Computed values

RPA@r2SCAN gives MgLaNi2Bi2 in P-3m1 a formation enthalpy of -0.45 eV per atom.
DFT-r2SCAN gives CrRu2Ir6 in C2/m, no. 12 (under biaxial strain of -0.8% in the (001) plane) a DOS near E_F (about ±0.2 eV) of 0.853 states/eV per atom, a ΔE vs. the undeformed cell of 4.167 meV per atom and a mean in-plane stress (negative in compression) of -6.149 GPa.